- Fe1 Ge1 O4 Zn1 in P4122: r²SCAN+U electric field gradient Vzz at Ge 1.22 ×10²¹ V/m², asymmetry parameter of the electric field gradient at Ge 0.94, magnitude of e²qQ/h at the Ge site 5.79 MHz, highest zero-field quadrupole resonance frequency of the Ge nuclei 0.891 MHz
- Fe1 N4 Sr1 Zr2 in Cmcm: r2SCAN electric field gradient Vzz at Zr -2.28 ×10²¹ V/m², asymmetry parameter of the electric field gradient at Zr 0.96, magnitude of e²qQ/h at the Zr site 9.70 MHz, highest zero-field quadrupole resonance frequency of the Zr nuclei 2.58 MHz
- B4 Co1 W3 in Pmm2: r2SCAN electric field gradient Vzz at Co 1.96 ×10²¹ V/m², asymmetry parameter of the electric field gradient at Co 0.60, magnitude of e²qQ/h at the Co site 19.9 MHz, highest zero-field quadrupole resonance frequency of the Co nuclei 4.10 MHz
- Cu2 Mg2 Sr1 in I4/mmm: r2SCAN electric field gradient Vzz at Sr 3.39 ×10²¹ V/m², asymmetry parameter of the electric field gradient at Sr 0.00, magnitude of e²qQ/h at the Sr site 25.0 MHz, highest zero-field quadrupole resonance frequency of the Sr nuclei 4.17 MHz, electric field gradient Vzz at Mg 0.19 ×10²¹ V/m², asymmetry parameter of the electric field gradient at Mg 0.00